[r²SCAN+rVV10] α-cristobalite SiO2(101) surface with 4.9 Cl atoms per nm², bis(cyclopentadienyl)ruthenium adsorbed, 1.63 nm² cell: shortest distance from the molecule's H to the surface's Si = 3.07 Å, net Bader charge of the adsorbed molecule = 0.01 e
[rev-vdW-DF2//r²SCAN+rVV10] non-crystalline HfO2 with 6.7 surface OH groups per square nanometer, tris(acetylacetonato)ruthenium adsorbed, 2.39 nm² cell (remark: not checked against measurements; one patch of a glass that a learned potential made): molecular adsorption energy (negative if bound) = -1.19 eV